Simulation summary

We ran DFT (PBEsol) on the band of the symmetric C-H stretch of CH3 bonded to O (3 modes per cell) at the reacting site after the step O-H* + Hf(OMe)4 → O-Hf(OMe)3* + MeOH on (101)-oriented alpha-cristobalite SiO2 with 4.9 Q3 Si-OH surface sites per nm² (cell area 1.6 nm²) (remark: the product may have lower forms) and found that its mean bond distance of the stretching bonds is 1.106 Å.
We ran r2SCAN+rVV10 on the band of the antisymmetric Si-H stretch of SiH3 bonded to Ge (one mode per cell) at the reacting site before the step SiH3* → SiH* + H2(g) (at two bonded surface atoms (Ge-SiH3 and Ge-H)) on otherwise H-terminated Si(110) (cell area 1.3 nm²) and found that its mean bond distance of the stretching bonds is 1.486 Å and its k_∥ (Cartesian, interatomic, along the bond) is 16.5 eV/Å².